Computed values

Formula & System & Method & Remark & Result \\
\hline
bare amorphous HfO2 surface & reaction Ru(tmm)(CO)3 → Ru(tmm)(CO)2* + CO (Ru(tmm)(CO)3 = tricarbonyl(trimethylenemethane)ruthenium) at a full inhibitor layer of aniline (bound by aniline → C6H6N* + H*; 1.7 per nm²), less one molecule per cell,, 1.19 nm² periodic slab model & optB88-vdW//r2SCAN+rVV10 & not checked against measurements; one patch of a glass that a learned potential made; the reference layer relaxed to a lower form & apparent barrier (transition state vs. separated reactants) 0.25 eV; transition-state energy relative to the adsorbed state 1.36 eV; inhibitor-induced shift in transition-state energy (inhibited minus uninhibited surface, each at its best site) 0.11 eV; ΔE_r for forming the adsorbed products from the non-interacting reactants -0.15 eV; E(separated products) − E(separated reactants) 0.33 eV \\
W(110) with a (2×1) array of threefold-coordinated O adatoms at a coverage of 0.5 ML & reaction MoCl5 → MoCl4* + Cl* at a full inhibitor layer of (dimethylamino)trimethylsilane (bound by SiMe3(NMe2) → SiC3H9* + C2H6N*; 1.2 per nm²), less one molecule per cell,, 1.70 nm² periodic slab model & r2SCAN+rVV10 & not checked against measurements; from a constrained structure, not a true saddle & apparent barrier (transition state vs. separated reactants) -3.27 eV; transition-state energy relative to the adsorbed state 0.48 eV \\